DFT results

At the DFT-r2SCAN level, Rb2CO3 [P21/c] shows a net moment of 0.0 μB per atom.
At the DFT-r2SCAN level, calcite-type gallium borate [R3̄c] shows a binding energy of a hydrogen-like donor of 120.5 meV, an orbital radius of a hydrogen-like donor of 6.0 Å and a static permittivity that screens a point charge of 10.0.